Calculated properties

Q: What does PBE give for Al<sub>2</sub>Ga<sub>3</sub>InP<sub>2</sub>As<sub>4</sub> (space group P1) (ordering with P1 symmetry, 43% of pairs unlike) (remark: doubtful: it includes the strain energy of another functional's geometry)?
A: The E − E(P1 order, 50% unlike pairs) is 4.257 meV atom⁻¹.